Computed values

orthorhombic GeNTi₃ (130) (Cmcm) by r²SCAN => surface energy 1.71 J/m2
orthorhombic Ca₂Cd₃Sn₆ (010) (Cmcm) by r²SCAN => surface energy 0.46 J/m2